DFT results

ordered CdS0.5Te0.5(100) surface [Pmn21, No. 31], slab thickness = 8.7 Å
functional: DFT-HSE06
calculated electronic band gap: 2.40 eV

ordered Sc0.2In0.6Al0.2N(100) surface [Imm2, No. 44], slab thickness = 5.1 Å
functional: DFT-HSE06
remark: doubtful: the cell's symmetry or starting geometry may have kept it from a lower structure
calculated electronic band gap: 0.39 eV

CrRu2(010) surface [Pnma, No. 62], slab thickness = 8.0 Å
functional: DFT-r2SCAN
calculated electronic band gap: 0.00 eV

Y3CuGa2Al3 [P-62m], (10-10) surface, 17.9 Å film
functional: HSEsol
calculated electronic band gap: 0.00 eV

RuIr2Co, thin (100)-oriented layer, ~8 Å slab cut parallel to {110} of the tetragonal parent structure, with Ni occupying the outermost Ru sites
functional: HISS
calculated electronic band gap: 0.00 eV

BaMgCu2(11-20) surface [P63/mmc, No. 194], slab thickness = 9.0 Å
functional: DFT-PBEsol
calculated electronic band gap: 0.00 eV

Mg2AuGaSe4 [I-42m], (100) surface, 8.9 Å film
functional: DFT-HSE06
calculated electronic band gap: 2.08 eV

MgCuP [F-43m, No. 216]
functional: N12-SX
calculated electronic band gap: 1.58 eV